Computed values

KLiMg11O10F4 (space group P-3m1)
functional: r2SCAN
E_ST (hole): 0.76 eV
self-trapped hole (STH) level above E_v: 2.15 eV

ZnBeSiO₄ (space group No. 82)
functional: r2SCAN
E_ST (hole): 0.87 eV
self-trapped hole (STH) level above E_v: 2.31 eV